Within r²SCAN, the half-Heusler ScNiBi (110) surface (8.7 Å thick film) is found to have a surface energy σ of 1.3 J m-2.